At the LDA level, HfZrTiSiO8 (I-4m2) (remark: doubtful: it includes the strain energy of another functional's geometry) shows an excess enthalpy over a mechanical mixture of I-4m2 Zr2TiSiO8 and I-4m2 Hf2TiSiO8 of -2.021 meV per atom.